crystal	symmetry	case	method	remark	result
MgY<sub>2</sub>ZnCd<sub>3</sub>	Cm, No. 8	-	DFT-PBEsol	-	volume 22 Å³/atom
Ga<sub>3</sub>PAs<sub>2</sub>	Pm, No. 6	neutral missing As atom (V<sub>As</sub>) (site 4 of 4), supercell size: 24 atoms	PBEsol+D3(BJ)	-	calculated gap between filled and empty levels 0.000 eV
ordered In<sub>0.25</sub>Ga<sub>0.75</sub>P<sub>0.75</sub>As<sub>0.25</sub>	Cm, No. 8	substitutional Sb on the P site (Sb<sub>P</sub>) (site 2 of 4), 1-in-12 replacement	rMS-RPBEl	-	calculated widest gap near the Fermi level 1.063 eV; calculated gap between filled and empty levels 1.063 eV
BeHg<sub>5</sub>Te<sub>6</sub> (010) surface	Cm, No. 8	13.5-Å-thick slab	HSEsol	-	calculated smallest direct gap 1.162 eV
ScBiO<sub>3</sub> (001) surface	P2<sub>1</sub>/c, No. 14	3.8-Å-thick slab	HISS	-	electron affinity 1.4 eV
BaIrPtGa<sub>2</sub> (100) surface	P4/nmm, No. 129	8.7-Å-thick slab	DFT-r2SCAN	-	mean distance to the nearest neighbour 2.635 Å; distance between the film's outermost nuclei 7.015 Å; shortest distance between two atoms 2.423 Å
Ba2ZnSeO6	Fm-3m	-	RPA@r2SCAN	-	formation energy -2.0 eV/atom
Co<sub>4</sub>Ni<sub>4</sub>CuRu<sub>5</sub>	Pm, No. 6	-	SevenNet-0 (machine-learned potential)	-	volume 12 Å³/atom
Ti<sub>3</sub>VC<sub>2</sub>P<sub>2</sub>	P3m1, No. 156	neutral vanadium antisite on the Ti site (site 3 of 3), supercell size: 32 atoms	DFT-PBEsol	-	density of states within about 0.4 eV of the Fermi level 0.446 states/eV per atom
Ta<sub>7</sub>Si	I4/mmm, No. 139	-	PET-OMat-S (machine-learned potential)	-	volume 18 Å³/atom
VPt<sub>8</sub> (110) surface	I4/mmm, No. 139	11.7-Å-thick slab	DFT-PBEsol	-	work function 5.5 eV
AgBi3O4Br2	Amm2	(110) surface, 7.8 Å film	HSE12	-	calculated smallest direct gap 3.231 eV
Ca<sub>2</sub>IrZn<sub>6</sub> (0001) surface	P-3m1, No. 164	6.0-Å-thick slab	DFT-PBEsol	doubtful	density of states within about 0.2 eV of the Fermi level 0.587 states/eV per atom
Ti<sub>2</sub>CoGa<sub>3</sub> (10-10) surface	P6<sub>3</sub>/mmc, No. 194	8.7-Å-thick slab	DFT-HSE06	-	work function 4.0 eV
Ti<sub>3</sub>CrRu<sub>4</sub>	P4/mmm, No. 123	neutral missing Cr atom (V<sub>Cr</sub>), supercell size: 32 atoms	DFT-r2SCAN	-	density of states within about 0.4 eV of the Fermi level 0.488 states/eV per atom; spin polarisation near the Fermi level 37.77 %; largest spin moment on one atom 2.427 μB
CrCoB	Fmmm, No. 69	neutral missing B atom (V<sub>B</sub>), 36-atom supercell, referenced to the pure elements	MACE-MPA-0 (machine-learned potential)	-	formation energy 1.8 eV